DFT results

## OSG (SiCOH) with one methyl group per three Si atoms (modeled as Si30C10O55H30), reaction Si-O + HCl → Si-Cl + H-O of one molecule with one Si-O bond, attack on the Si of an SiO4 unit at one 1.62 Å bond chosen for a low saddle point, leaving O shared by 2 Si with a bridging angle of 122°
rev-vdW-DF2 on r2SCAN+rVV10 geometries results
remark: not checked against measurements; the glass is a bond-switching model
energy of the molecular precursor state relative to the gas-phase molecule plus the empty glass: -0.42 eV

## OSG network (SiCOH) of composition Si27C18O45H54 with 1.5 silicon atoms per CH3 group, reaction Si-CH3 + HBr → Si-Br + CH4 of one molecule with one Si-CH3 bond, one representative site, d(Si–C) = 1.84 Å, attacked Si bound to 3 O + 1 C, leaving C to 3 H + 1 Si, ∠Si–C–X = 110°, 112°, 112°
PBE0-D3(BJ) on r2SCAN+rVV10 geometries results
remark: not checked against measurements; the glass is a bond-switching model
energy of the molecular precursor state relative to the gas-phase molecule plus the empty glass: -0.40 eV

## hydrogenated amorphous silicon carbonitride (SiCN:H) with 39% H (modelled as Si36N22C28H54), reaction Si-H + H2S → Si-SH + H2 of one molecule with one Si-H bond, at one 1.49 Å bond picked for a low transition state, with the attacked Si bonded to 1 H, 2 N and 1 C, and the leaving H to 1 Si
rev-vdW-DF2 on r2SCAN+rVV10 geometries results
remark: not checked against measurements; the glass is a bond-switching model
energy of the molecular precursor state relative to the gas-phase molecule plus the empty glass: -0.50 eV

## phosphosilicate glass with one P to eight Si (modelled as Si32P4O74), reaction Si-O + HBr → Si-Br + H-O of one molecule with one Si-O bond, at one 1.62 Å bond picked as typical, with the attacked Si bonded to 4 O, and the leaving O to 2 Si at an angle of 148° to the bond
r2SCAN+rVV10 results
remark: not checked against measurements; the glass is a bond-switching model
energy of the molecular precursor state relative to the gas-phase molecule plus the empty glass: 0.94 eV